Pt6SnBi (space group P4/mmm) by r2SCAN -> states at the Fermi level per eV per atom of its element (Pt 5d) 0.34, states at the Fermi level per eV per atom of its element (Sn 5s) 0.025, states at the Fermi level per eV per atom of its element (Sn 5p) 0.27, states at the Fermi level per eV per atom of its element (Bi 6s) 0.14, states at the Fermi level per eV per atom of its element (Bi 6p) 0.49
hexagonal Mg₂Ga (space group P-62c, No. 190) by r2SCAN -> states at the Fermi level per eV per atom of its element (Ga 4s) 0.066, states at the Fermi level per eV per atom of its element (Ga 4p) 0.47
tetragonal CaAu₆Sn₂ (space group P4/mmm, No. 123) by r2SCAN -> states at the Fermi level per eV per atom of its element (Ca 3d) 0.29, states at the Fermi level per eV per atom of its element (Au 5d) 0.081, states at the Fermi level per eV per atom of its element (Sn 5s) 0.083, states at the Fermi level per eV per atom of its element (Sn 5p) 0.35
tetragonal TiPdAg₂ (space group P4mm, No. 99) by r2SCAN -> states at the Fermi level per eV per atom of its element (Ti 3d) 1.33, states at the Fermi level per eV per atom of its element (Pd 4d) 0.27, states at the Fermi level per eV per atom of its element (Ag 4d) 0.052